Computed values

crystal	space group	method	result
HfNSnZr	P-6m2, no. 187	r2SCAN meta-GGA	computed band gap 0.00 eV
BrCl5N2Y4	Cm, no. 8	r2SCAN+D3(BJ)-ATM	hole effective mass mh* harmonically averaged over directions 2.470 m_e; ΔH_mix relative to Y2NCl3 (C2/m) and Y2NBr3 (C2/m) -3.325 meV per atom
BrHgIn	F-43m, no. 216	DFT-LDA	effective mass of electrons 0.40 m_e
Au2CuIn2Sn	P-4m2, no. 115	HSE06 hybrid DFT	computed band gap 0.00 eV